Calculations on UCoS₃ (#62) with r2SCAN yield an average partial charge on cobalt by Bader partitioning of 0.75 e, an average partial charge on uranium by Bader partitioning of 2.12 e and an average partial charge on sulfur by Bader partitioning of -0.96 e.

With r2SCAN+rVV10, we obtain for Ba₂TlNaBr₆ (#146) a closest Na–Br contact distance of 2.95 angstrom, a closest Ba–Br contact distance of 3.17 angstrom and a closest Tl–Br contact distance of 3.20 angstrom.

Calculations on GaHgTi₄N₂ (#187) with r2SCAN yield a principal EFG component Vzz at the Ga site of -15.7 ×10²¹ V/m², an EFG asymmetry (Ga) of 0.00, an absolute value of the nuclear quadrupole coupling constant of gallium of 64.8 MHz, a highest-frequency Ga NQR line of 32.4 MHz, a principal EFG component Vzz at the N site of -0.05 ×10²¹ V/m² and an EFG asymmetry (N) of 0.00.

Calculations on Sc2N (R-3m) with r2SCAN yield an average partial charge on scandium by Bader partitioning of 1.38 e and an average partial charge on nitrogen by Bader partitioning of -2.08 e.

Calculations on RuMgB (#63) with r2SCAN yield an average partial charge on magnesium by Bader partitioning of 1.61 e, an average partial charge on ruthenium by Bader partitioning of -0.93 e and an average partial charge on boron by Bader partitioning of -0.68 e.

With r2SCAN, we obtain for AlMg₃Ba₄ (#123) a reflectivity at 450 nm of 55 %, a reflectivity at 550 nm of 57 %, a reflectivity at 633 nm of 51 % and a reflectivity at 650 nm of 50 %.

With r2SCAN+rVV10, we obtain for MnCd₄SeS₄ (#82) a density of states effective mass for electrons of 0.19 m₀, a conduction band effective density of states Nc at 300 K of 2.1e+18 cm⁻³, a ΔE to next CB (same spin) of 1.31 eV, a hole effective mass mh* of 1.6 m₀, a hole density-of-states effective mass of 3.2 m₀ and a 300 K effective density of valence-band states NV of 1.4e+20 cm⁻³.

Calculations on RuRhCaO₆ (#163) with r2SCAN yield a net spin moment of 0.00 μB/atom.